{"formula": "trigonal Cd2Hg3Zn3Se8", "sg": "P3m1", "xc": "vdW-DF-cx", "remark": "doubtful: it includes the strain energy of another functional's geometry", "formation energy per atom [eV per atom]": -0.4}
{"formula": "tetragonal Ni2SnIn", "sg": "P4/mmm", "xc": "SCAN", "formation energy per atom [eV per atom]": 0.0}
{"formula": "monoclinic Cu2InGaSe2Te2", "sg": "C2", "xc": "PET-OMat-S (machine-learned potential)", "formation energy per atom [eV per atom]": -0.3}
{"formula": "tetragonal MgNb2Ni3", "sg": "P4/mmm", "xc": "DFT-LDA", "remark": "doubtful: it includes the strain energy of another functional's geometry", "formation energy per atom [eV per atom]": -0.2}
{"formula": "monoclinic In3Al2Ga2SbAs6", "sg": "Cm", "xc": "SevenNet-l3i5 (machine-learned potential)", "formation energy per atom [eV per atom]": -0.3}
{"formula": "tetragonal Cu2La2Sb2N", "sg": "I4/mmm", "xc": "mBEEF", "formation energy per atom [eV per atom]": -0.6}
{"formula": "triclinic Ag2AlGaSSe3", "sg": "P1", "xc": "r2SCAN+D3(BJ)-ATM+SOC", "formation energy per atom [eV per atom]": -0.7}
{"formula": "tetragonal SnSiAs2", "sg": "I-42d", "xc": "TPSS", "formation energy per atom [eV per atom]": 0.1}
{"formula": "rhombohedral Ir2NiAu2", "sg": "R-3m", "xc": "r2SCAN+rVV10", "remark": "doubtful: it includes the strain energy of another functional's geometry", "formation energy per atom [eV per atom]": 0.2}
{"formula": "cubic tungsten trioxide", "sg": "Im-3", "xc": "optB88-vdW", "remark": "doubtful: it includes the strain energy of another functional's geometry", "formation energy per atom [eV per atom]": -2.3, "lab value": "WO3 (P21/c): formation enthalpy = -843.5 kJ/mol"}
{"formula": "CaAlGaPo4", "sg": "I222", "xc": "HSE", "formation energy per atom [eV per atom]": -0.6}
{"formula": "CdHgSnSiBi4", "sg": "I-4", "xc": "rSCAN", "remark": "doubtful: it includes the strain energy of another functional's geometry", "formation energy per atom [eV per atom]": 0.2}
{"formula": "TaTiCN", "sg": "Imm2", "xc": "GGA-PBEsol", "formation energy per atom [eV per atom]": -0.8}
{"formula": "rhombohedral Mg2Cd5Te7", "sg": "R3m", "xc": "MACE-MPA-0+D3(BJ) (machine-learned potential)", "formation energy per atom [eV per atom]": -0.5}
{"formula": "monoclinic Sc4TiVPd6", "sg": "C2/m", "xc": "PET-OMat-S (machine-learned potential)", "formation energy per atom [eV per atom]": -0.7}
{"formula": "LuTiGa", "sg": "P4/nmm", "xc": "HSE", "formation energy per atom [eV per atom]": -0.5}
{"formula": "Au3InAl2", "sg": "P4/mmm", "xc": "PET-OMat-S (machine-learned potential)", "remark": "doubtful: it relaxed to a cell whose proportions differ from the given one's by over 8%", "formation energy per atom [eV per atom]": -0.2}
{"formula": "orthorhombic Mo2Nb2CN3", "sg": "Pmm2", "xc": "GGA-PBEsol", "formation energy per atom [eV per atom]": -0.9}
{"formula": "tetragonal BaRuIrAs2", "sg": "I-4m2", "xc": "OFR2", "formation energy per atom [eV per atom]": -0.7}
{"formula": "TiN", "sg": "F-43m", "xc": "RPA@PBEsol", "remark": "doubtful: it includes the strain energy of another functional's geometry", "formation energy per atom [eV per atom]": -1.4, "lab value": "TiN (face-centred cubic, Fm-3m): formation enthalpy = -80.5 kcal/mol"}
{"formula": "ScInZr2N4", "sg": "Cmmm", "xc": "rMS-RPBEl", "formation energy per atom [eV per atom]": -1.1}
{"formula": "orthorhombic La2CuSbS5", "sg": "Ima2", "xc": "DFT-LDA", "remark": "doubtful: it includes the strain energy of another functional's geometry", "formation energy per atom [eV per atom]": -1.5}
{"formula": "orthorhombic Sr2YScNi4Zn2", "sg": "C222", "xc": "r2SCAN+rVV10", "formation energy per atom [eV per atom]": -0.2}
{"formula": "tetragonal Y3Zn2In", "sg": "P4/mmm", "xc": "HSE", "formation energy per atom [eV per atom]": -0.5}
{"formula": "CaSnP2", "sg": "I-42d", "xc": "HSE", "formation energy per atom [eV per atom]": -0.6}
{"formula": "tetragonal SrYRu2Si2", "sg": "P4mm", "xc": "r²SCAN", "formation energy per atom [eV per atom]": -0.7}
{"formula": "rhombohedral As2Sb2S3Te3", "sg": "R-3m", "xc": "optB88-vdW", "remark": "doubtful: it includes the strain energy of another functional's geometry", "formation energy per atom [eV per atom]": -0.1}
{"formula": "Al4N3P", "sg": "Pm", "xc": "rSCAN", "remark": "doubtful: it includes the strain energy of another functional's geometry", "formation energy per atom [eV per atom]": -1.2}
{"formula": "rhombohedral cesium dibromoiodide", "sg": "R-3m", "xc": "HSE", "formation energy per atom [eV per atom]": -1.1}
{"formula": "trigonal NaScMnCl6", "sg": "P312", "xc": "r2SCAN+rVV10", "formation energy per atom [eV per atom]": -2.2}
{"formula": "monoclinic Sr2Hf3O8", "sg": "C2/m", "xc": "r2SCAN+D3(BJ)-ATM", "remark": "doubtful: it includes the strain energy of another functional's geometry", "formation energy per atom [eV per atom]": -3.6}
{"formula": "monoclinic PbSiO4", "sg": "P2/c", "xc": "DFT-LDA", "remark": "doubtful: it includes the strain energy of another functional's geometry", "formation energy per atom [eV per atom]": -2.1}